Calculated properties

When the F<sub>i</sub> defect in NiSi (Pnma) (HF/H<sub>2</sub> atmosphere at 1 bar per gas, in the absence of compound formation) is calculated with PBEsol on rescaled r2SCAN geometries (remark: not checked against measurements), the log₁₀ solubility of F (F/host atomic ratio) at 100 °C is -53.2, the log₁₀ solubility of F (F/host atomic ratio) at 400 °C is -31.5 and the log₁₀ solubility of F (F/host atomic ratio) at 800 °C is -21.3.
We ran RPBE on rescaled r2SCAN geometries on the F<sub>i</sub> defect in Mo (Im-3m) (1 bar F<sub>2</sub> atmosphere, in the absence of compound formation) (remark: not checked against measurements) and found that its log₁₀ solubility of F (F/host atomic ratio) at 100 °C is -31.2, its log₁₀ solubility of F (F/host atomic ratio) at 400 °C is -19.1 and its log₁₀ solubility of F (F/host atomic ratio) at 800 °C is -13.4.
We ran r2SCAN+rVV10 on rescaled r2SCAN geometries on interstitial F in Ni3Al (Pm-3m) (under 1 bar each of HF and H2, if no compound forms) (remark: not checked against measurements; run without spin, though r2SCAN would give the crystal moments) and found that its log₁₀ solubility of F (F/host atomic ratio) at 100 °C is -52.0, its log₁₀ solubility of F (F/host atomic ratio) at 400 °C is -30.9 and its log₁₀ solubility of F (F/host atomic ratio) at 800 °C is -21.0.
We ran PBEsol on rescaled r2SCAN geometries on the F<sub>i</sub> defect in Mo<sub>3</sub>Si (Pm-3n) (HF/H<sub>2</sub> atmosphere at 1 bar per gas, in the absence of compound formation) (remark: not checked against measurements) and found that its log₁₀ solubility of F (F/host atomic ratio) at 100 °C is -70.2, its log₁₀ solubility of F (F/host atomic ratio) at 400 °C is -40.8 and its log₁₀ solubility of F (F/host atomic ratio) at 800 °C is -27.0.
When the F<sub>i</sub> defect in IrO<sub>2</sub> (P4<sub>2</sub>/mnm) (HF/H<sub>2</sub> atmosphere at 1 bar per gas, in the absence of compound formation) is calculated with PBEsol on rescaled r2SCAN geometries (remark: not checked against measurements), the log₁₀ solubility of F (F/host atomic ratio) at 100 °C is -66.8, the log₁₀ solubility of F (F/host atomic ratio) at 400 °C is -39.2 and the log₁₀ solubility of F (F/host atomic ratio) at 800 °C is -26.3.
We ran r2SCAN on the F<sub>i</sub> defect in Ti<sub>2</sub>N (P4<sub>2</sub>/mnm) (1 bar F<sub>2</sub> atmosphere, in the absence of compound formation) (remark: not checked against measurements; beyond the dilute limit, so only a formal value) and found that its log₁₀ solubility of F (F/host atomic ratio) at 100 °C is 34.2, its log₁₀ solubility of F (F/host atomic ratio) at 400 °C is 17.1 and its log₁₀ solubility of F (F/host atomic ratio) at 800 °C is 9.2.
We ran r2SCAN on the F<sub>i</sub> defect in TiSi<sub>2</sub> (Cmcm) (1 bar F<sub>2</sub> atmosphere, in the absence of compound formation) (remark: not checked against measurements) and found that its log₁₀ solubility of F (F/host atomic ratio) at 100 °C is -9.6, its log₁₀ solubility of F (F/host atomic ratio) at 400 °C is -7.2 and its log₁₀ solubility of F (F/host atomic ratio) at 800 °C is -6.0.
We ran RPBE on rescaled r2SCAN geometries on the F<sub>i</sub> defect in TiN (Fm-3m) (HF/H<sub>2</sub> atmosphere at 1 bar per gas, in the absence of compound formation) (remark: not checked against measurements) and found that its log₁₀ solubility of F (F/host atomic ratio) at 100 °C is -78.6, its log₁₀ solubility of F (F/host atomic ratio) at 400 °C is -45.9 and its log₁₀ solubility of F (F/host atomic ratio) at 800 °C is -30.7.
When F trapped at a vacancy in Al (Fm-3m) (vacancies in equilibrium, under 1 bar each of HF and H2, if no compound forms) is calculated with PBEsol on rescaled r2SCAN geometries (remark: not checked against measurements), the log₁₀ solubility of F (F/host atomic ratio) at 100 °C is -9.0, the log₁₀ solubility of F (F/host atomic ratio) at 400 °C is -6.5 and the log₁₀ solubility of F (F/host atomic ratio) at 800 °C is -5.3.
When the F<sub>i</sub> defect in TaN (P-62m) (1 bar F<sub>2</sub> atmosphere, in the absence of compound formation) is calculated with PBEsol on rescaled r2SCAN geometries (remark: not checked against measurements; beyond the dilute limit, so only a formal value), the log₁₀ solubility of F (F/host atomic ratio) at 100 °C is 4.9, the log₁₀ solubility of F (F/host atomic ratio) at 400 °C is 0.5 and the log₁₀ solubility of F (F/host atomic ratio) at 800 °C is -1.6.
When the F<sub>i</sub> defect in Pd<sub>2</sub>Si (P-62m) (1 bar F<sub>2</sub> atmosphere, in the absence of compound formation) is calculated with RPBE on rescaled r2SCAN geometries (remark: not checked against measurements; beyond the dilute limit, so only a formal value), the log₁₀ solubility of F (F/host atomic ratio) at 100 °C is 7.0, the log₁₀ solubility of F (F/host atomic ratio) at 400 °C is 2.0 and the log₁₀ solubility of F (F/host atomic ratio) at 800 °C is -0.3.
We ran r2SCAN+rVV10 on rescaled r2SCAN geometries on interstitial F in ZrN (Fm-3m) (under 1 bar of F2, if no compound forms) (remark: not checked against measurements; beyond the dilute limit, so only a formal value) and found that its log₁₀ solubility of F (F/host atomic ratio) at 100 °C is -1.1.
When the F<sub>i</sub> defect in OsAl (Pm-3m) (1 bar F<sub>2</sub> atmosphere, in the absence of compound formation) is calculated with PBEsol on rescaled r2SCAN geometries (remark: not checked against measurements), the log₁₀ solubility of F (F/host atomic ratio) at 100 °C is -23.1, the log₁₀ solubility of F (F/host atomic ratio) at 400 °C is -14.4 and the log₁₀ solubility of F (F/host atomic ratio) at 800 °C is -10.2.
When the F<sub>i</sub> defect in TiAl<sub>3</sub> (I4/mmm) (1 bar F<sub>2</sub> atmosphere, in the absence of compound formation) is calculated with RPBE on rescaled r2SCAN geometries (remark: not checked against measurements; beyond the dilute limit, so only a formal value), the log₁₀ solubility of F (F/host atomic ratio) at 100 °C is 8.9, the log₁₀ solubility of F (F/host atomic ratio) at 400 °C is 3.2 and the log₁₀ solubility of F (F/host atomic ratio) at 800 °C is 0.6.
We ran r2SCAN+rVV10 on rescaled r2SCAN geometries on the F<sub>i</sub> defect in IrAl (Pm-3m) (HF/H<sub>2</sub> atmosphere at 1 bar per gas, in the absence of compound formation) (remark: not checked against measurements; the real crystal is probably full of vacancies, unlike this ideal one) and found that its log₁₀ solubility of F (F/host atomic ratio) at 100 °C is -67.5, its log₁₀ solubility of F (F/host atomic ratio) at 400 °C is -39.2 and its log₁₀ solubility of F (F/host atomic ratio) at 800 °C is -26.0.
When the F<sub>i</sub> defect in Al<sub>3</sub>Sc (Pm-3m) (1 bar F<sub>2</sub> atmosphere, in the absence of compound formation) is calculated with r2SCAN+rVV10 on rescaled r2SCAN geometries (remark: not checked against measurements; beyond the dilute limit, so only a formal value), the log₁₀ solubility of F (F/host atomic ratio) at 100 °C is 25.2, the log₁₀ solubility of F (F/host atomic ratio) at 400 °C is 12.4 and the log₁₀ solubility of F (F/host atomic ratio) at 800 °C is 6.6.
We ran RPBE on rescaled r2SCAN geometries on interstitial F in TiAlN2 (I41/amd) (F takes a site of N and pushes that atom out, under 1 bar of F2, if no compound forms) (remark: not checked against measurements) and found that its log₁₀ solubility of F (F/host atomic ratio) at 100 °C is -31.2, its log₁₀ solubility of F (F/host atomic ratio) at 400 °C is -19.2 and its log₁₀ solubility of F (F/host atomic ratio) at 800 °C is -13.6.
When the F<sub>i</sub> defect in Rh (Fm-3m) (1 bar F<sub>2</sub> atmosphere, in the absence of compound formation) is calculated with RPBE on rescaled r2SCAN geometries (remark: not checked against measurements), the log₁₀ solubility of F (F/host atomic ratio) at 100 °C is -42.8, the log₁₀ solubility of F (F/host atomic ratio) at 400 °C is -25.7 and the log₁₀ solubility of F (F/host atomic ratio) at 800 °C is -17.7.
When F at a vacancy trap site in Co (Fm-3m) (1 bar F<sub>2</sub> atmosphere, ferromagnetic host with equilibrium vacancy content, ignoring any compound formation) is calculated with r2SCAN on rescaled RPBE geometries (remark: not checked against measurements; this functional tends to overestimate metals' moments), the log₁₀ solubility of F (F/host atomic ratio) at 100 °C is -8.1, the log₁₀ solubility of F (F/host atomic ratio) at 400 °C is -5.7 and the log₁₀ solubility of F (F/host atomic ratio) at 800 °C is -4.4.
When the F<sub>i</sub> defect in RhAl (Pm-3m) (HF/H<sub>2</sub> atmosphere at 1 bar per gas, in the absence of compound formation) is calculated with PBEsol on rescaled r2SCAN geometries (remark: not checked against measurements), the log₁₀ solubility of F (F/host atomic ratio) at 100 °C is -56.1, the log₁₀ solubility of F (F/host atomic ratio) at 400 °C is -33.1 and the log₁₀ solubility of F (F/host atomic ratio) at 800 °C is -22.3.
We ran PBEsol on rescaled r2SCAN geometries on interstitial F in NbAl3 (I4/mmm) (under 1 bar of F2, if no compound forms) (remark: not checked against measurements; beyond the dilute limit, so only a formal value) and found that its log₁₀ solubility of F (F/host atomic ratio) at 100 °C is 2.9, its log₁₀ solubility of F (F/host atomic ratio) at 400 °C is -0.2 and its log₁₀ solubility of F (F/host atomic ratio) at 800 °C is -1.5.
We ran PBEsol on rescaled r2SCAN geometries on the F<sub>i</sub> defect in CoSi (P2<sub>1</sub>3) (HF/H<sub>2</sub> atmosphere at 1 bar per gas, in the absence of compound formation) (remark: not checked against measurements) and found that its log₁₀ solubility of F (F/host atomic ratio) at 100 °C is -80.4, its log₁₀ solubility of F (F/host atomic ratio) at 400 °C is -46.7 and its log₁₀ solubility of F (F/host atomic ratio) at 800 °C is -30.9.
We ran r2SCAN+rVV10 on rescaled r2SCAN geometries on interstitial F in Cu (Fm-3m) (under 1 bar each of HF and H2, if no compound forms) (remark: not checked against measurements) and found that its log₁₀ solubility of F (F/host atomic ratio) at 100 °C is -45.1, its log₁₀ solubility of F (F/host atomic ratio) at 400 °C is -26.9 and its log₁₀ solubility of F (F/host atomic ratio) at 800 °C is -18.3.
We ran RPBE on the F<sub>i</sub> defect in Ni (Fm-3m) (FM order, P_F<sub>2</sub> = 1 bar, formation of compound phases not considered) (remark: not checked against measurements) and found that its log₁₀ solubility of F (F/host atomic ratio) at 100 °C is -27.3, its log₁₀ solubility of F (F/host atomic ratio) at 400 °C is -17.0 and its log₁₀ solubility of F (F/host atomic ratio) at 800 °C is -12.2.